Calculated properties

LiScSn (P4/nmm, no. 129) by r2SCAN meta-GGA => ΔE (half-Heusler) 121 meV/atom